{"compound": "rearranged form of amorphous Al2O3 with F, then modified (O replaced by 2 F: 0.9 per nm²)", "system": "recoil ejection of AlF2 from the surface, kick along the outward normal to the group AlF2 as a whole, which has 2 Al-O bonds to the surface and whose Al lies 1.32 Å below the highest atom, 1.11 nm² cell at 0 K, one trajectory after a recoil of 15.64 eV", "method": "r2SCAN molecular dynamics", "remark": "a learned potential made the glass", "net potential-energy increase ΔEp after 67.79 fs [eV]": 9.16, "net potential-energy increase ΔEp after 86.89 fs [eV]": 9.82, "net potential-energy increase ΔEp after 113.53 fs [eV]": 10.48}